Simulation summary

* NiCoFe2 (space group #8), neutral Fe vacancy (next to 9 Fe and 3 Ni), supercell size: 36 atoms, reference: pure elements: DFT-PBEsol energy of formation 1.69 eV